Compound	System	Theory	Remark	Average Born effective charge of W along the a axis [e]	Average Born dynamical charge of W along b [e]	Born effective charge along c averaged over all W ions [e]	Average Born effective charge of Mg along the a axis [e]	Average Born dynamical charge of Mg along b [e]	Born effective charge along c averaged over all Mg ions [e]
8-formula-unit perovskite CaTiO<sub>3</sub> cell containing 1 Mg and 1 W in place of Ti atoms	minimum-energy configuration among those sampled, fully optimized, P1 symmetry, a ≤ b ≤ c in pseudocubic notation	PBEsol on r2SCAN+rVV10 geometries	not checked against measurements	8.78	6.32	8.70	2.61	2.73	2.64